DFT results

Zn3CdTe2Se2 (Cmm2, no. 35) by optB88-vdW (remark: doubtful: it includes the strain energy of another functional's geometry) -> E_mix (ref. Zn3CdTe4 and Zn3CdSe4, both P-43m) 20.22 meV atom⁻¹